the reaction NO* → N* + O* on Sc/Si-terminated ScSi(010) (axes c < a < b)
functional: r²SCAN+rVV10//rev-vdW-DF2
remark: not checked against measurements; the program warned about an electronic state
reaction energy (each species adsorbed separately): -2.40 eV

CH$_3$NH$_2$(ads) → CH$_3$(ads) + NH$_2$(ads) on Si-terminated t-WSi$_2$(112)
functional: RPBE//rev-vdW-DF2
remark: not checked against measurements
reaction energy (each species adsorbed separately): -1.34 eV